First-principles data

Calculations on Na4H2O2BrCl [Pm] (-2% uniaxial strain along [010]) with optB88-vdW yield a calculated energy gap of 3.5 eV.
Calculations on SrIn2SnO6 [#148] with Hartree-Fock yield a calculated energy gap of 12.0 eV.